Computed values

Calculations on the band of the symmetric C-H stretch of CH3 bonded to Si (2 modes per cell) at the reacting site after the step O-H* + O-SiMe2(NMe2)* → (O)2SiMe2* + HNMe2 (earlier: SiMe2(NMe2)2 binds at O-H and loses NMe2 as HNMe2) on amorphous SiO2 with 4.1 OH/nm² (1.5 nm² cell) with rev-vdW-DF2 (remark: one small patch, and a learned potential made the glass; the product may have lower forms) yield a mean length of the stretching bonds of 1.102 Å.